| Compound | System | Method | Remark | Quadrupole coupling C_Q of ¹⁷O [MHz] | Field-gradient asymmetry η |
|---|---|---|---|---|---|
| InGaZnO4 quenched into the amorphous state at 270 K ps⁻¹ | O atom (neighbours Ga at 1.84 Å (which has 4 O), Zn at 2.02 Å (4 O), In at 2.03 Å (4 O); 3.01 Å from the defect) at an O vacancy (charge 0; the missing O was bonded to 1 In and 2 Zn; nearest metals Zn at 1.7 Å, Zn at 1.7 Å, In at 2.5 Å, Ga at 3.6 Å and Zn at 3.6 Å) | DFT (r2SCAN) | such values missed their lab check; a learned potential made the glass | 5.89 | 0.14 |